Computed values

| Formula | Space group | measured | Method | Energy above the ground-state hull [meV atom⁻¹] | Atomization energy per atom [eV/atom] | Mass density [g/cm³] |
|---|---|---|---|---|---|---|
| AsS | Pbcn | AsS (realgar, P21/c): density = 3.6 g/cm³ (specific gravity of mineral) | r²SCAN+rVV10 | 24 | 3.21 | 3.98 |